Computed values

According to B3LYP, SnGeTeSe (#8) (remark: doubtful: it includes the strain energy of another functional's geometry) has an energy relative to the composition-weighted average of SnGeTe$_{2}$ and SnGeSe$_{2}$ in their Cm forms of 12.77 meV atom⁻¹.